Calculated properties

Within r2SCAN + spin-orbit coupling, n-type carriers in Ba$_{2}$Bi$_{2}$Sr in Cmc2$_{1}$ (remark: The undoped crystal's own electrons and holes change the coefficient by 10 μV/K or more up to 10¹⁸ per cm³ at 900 K, and the second set's often at heavier doping and lower temperature too. Those values hang on the gap, and on giving electrons and holes the same relaxation time. r2SCAN usually makes a gap too narrow. HSE06 gives these bands a gap of 0.88 eV) is found to have a peak thermoelectric power factor per relaxation time at room temperature for a thermopower magnitude of 100 μV/K or more of 2.8 ×10¹⁰ W/(m K² s) and a peak thermoelectric power factor per relaxation time at 600 K for a thermopower magnitude of 100 μV/K or more of 7.8 ×10¹⁰ W/(m K² s).